DFT results

Crystal & Space group & System & Theory & Remark & Result \\
\hline
nitrided SiO2 on Si0.75Ge0.25(110) strained to Si & - & N atom (bonded to 3 Si at 1.73 to 1.74 Å; 2.7 Å into the amorphous SiO2 from the interface) in a stack & HSE06 ΔSCF & atoms' shifts narrowly missed their lab check; one small model of the interface & core-level N 1s binding energy (from the valence band maximum of Si0.75Ge0.25, calibrated to one measured line) 397.88 eV \\
low-quartz SiO2 (0001) surface capped with F at 9.7 atoms per nm² & - & etch step (*O)SiF3 + HF(g) + HF(g) → *OH + HF(g) + SiF4(g) (HF breaking the last Si-O back bond, with a second HF as the proton's relay; once the site has reacted with 1 HF), 1.44 nm² slab model & r2SCAN+rVV10 & the saddle covers only a later part of the step & zero-point correction to the transition-state energy (relative to the separated reactants) 0.15 eV \\
ligand substitution reaction [Cr(H2O)6]³⁺ + C3H4N2 → [Cr(C3H4N2)(H2O)5]³⁺ + H2O in water & - & ligand, in any protonation state: pyrazole & ωB97M-V/SMD//B3LYP-D4 with 12 explicit outer waters & this method missed its lab check; the method's mean absolute error on like measurements is 1.8 log units & log10 of the binding constant at 25 °C 4.3; standard Gibbs energy of reaction at 25 °C -24.8 kJ/mol \\
short-circuited TiN(111)/Al0.67Sc0.33N(0001)/TiN(111) capacitor with a wurtzite film and Ti-terminated electrodes & - & abrupt single-domain model, film of 8 cation layers, zigzag-chain ordering of the minority cation, NaCl-type TiN coherently strained to the film, at the interface where P points from the electrode into the film & r2SCAN+rVV10 & not checked against measurements; the electrode is strained by up to 5.6% & distance from the film's outermost cations to the electrode's first plane 2.47 Å; buckling of the electrode's first plane 0.09 Å; Bader charge of the nearer half of the electrode 5.96 e/nm²; mean Bader charge of the film's outermost N -2.18 e; greatest height of the film's N beyond its outermost cations 0.86 Å \\
amorphous In-Ga-Zn oxide (In:Ga:Zn = 5:1:6) & - & O atom (neighbours Zn at 2.00 Å (which has 3 O), In at 2.09 Å (5 O), Zn at 2.17 Å (5 O), Zn at 2.19 Å (4 O); 2.9 Å from the defect) at an O vacancy (charge 0; the missing O was bonded to 2 In and 2 Zn; nearest metals In at 1.6 Å, Zn at 1.8 Å, Zn at 2.1 Å, In at 2.3 Å and Ga at 3.7 Å) & HSE06 on r2SCAN geometries & such values missed their lab check; a learned potential made the glass & quadrupole coupling C_Q of ¹⁷O 5.31 MHz; field-gradient asymmetry η 0.48 \\
amorphous indium zinc oxide (1:1 In:Zn) with one O replaced by N & - & on a fourfold-coordinated O site with Zn (1.92, 1.96, 2.04 Å) and In (2.21 Å) neighbors in the pristine host & r2SCAN & a learned potential made the glass; not checked against measurements, and a related check on crystals missed; a single hole may be bound too weakly; one site in one model; includes a lasting rearrangement of the glass; in a larger cell the conduction band may take its electrons & effective correlation energy U -0.08 eV \\
SiClF2* → SiClF* + F* on the Mo/Si-terminated (110) surface of tetragonal MoSi2 & - & - & rev-vdW-DF2 & not checked against measurements & reaction energy (each species adsorbed separately) 0.76 eV \\
wurtzite Zn0.67Mg0.33O with Ti on 2.08% of the cation sites and compensating vacancies on 2.08% of the cation sites & - & stress-free, one quasi-random Zn30Mg16TiO48 cell & LDA & the same calculation in r2SCAN+rVV10 missed its lab check & optical permittivity perpendicular to c 3.98; optical permittivity along c 4.08 \\
ferroelectric LiNbO3 & No. 161 & W(i) & DD-RSH-CAM & a lower state may be missing; spin-orbit coupling matters here, and is left out; less sure for a partly filled d or f shell; this method missed its lab check & transition level above valence band (+1/0) 5.19 eV; transition level below conduction band (+1/0) 1.10 eV \\
Si(100)-(2×1), with one H on each dimer atom & - & reaction Si-H* + SiH3Cl → Si-SiH3* + HCl, 1.18 nm² cell, gas at 10 Pa & transition-state theory on HSE06-D3(BJ)//r2SCAN+rVV10 & r2SCAN+rVV10 missed its lab check on sticking probabilities; with estimated vibrations & log10 of the rate constant of the reaction from the adsorbed state in s⁻¹ (250 °C) -4.4 \\
a-HfO2 (6.7 OH/nm²) & - & MoO2Cl2 adsorbed on a full inhibitor layer of butanethiol (bound by BuSH + OH* → C4H9S* + H2O; 3.3 per nm²), less one molecule per cell,, 1.19 nm² periodic slab, gas held at 10 Pa & transition-state theory on r2SCAN+rVV10 & not checked against measurements; one patch of a glass that a learned potential made; with estimated vibrations & log10 of the equilibrium fractional coverage by the intact molecule, ignoring reactions (400 °C) -5.2 \\
perovskite SrTiO3 with 4 Ca for Sr in 8 formula units & - & one quasi-random cell, (001) film at -2% biaxial strain, space group P42mc, pseudocubic axes a ≤ b & r2SCAN+rVV10 & not checked against measurements; for one orientation of the dopants & lattice constant a 3.790 Å; lattice constant b 3.790 Å; lattice constant c 4.010 Å; volume per formula unit 57.61 Å³ \\